Simulation summary

melt-quenched amorphous S-Ge (32 at.% Ge, balance S) was studied in a learned potential, where its density ρ equals 2.386 g/cc, its atomic number density equals 31.906 atoms/nm³ and its average coordination number equals 2.652.